{"formula": "Mg4IrPdIn2", "sg": "P-6m2, No. 187", "case": "neutral V_Ir, 32-atom cell", "xc": "r2SCAN", "average outward breathing displacement of the defect's nearest neighbours [Å]": 0.056, "maximum host-atom displacement [Å]": 0.163}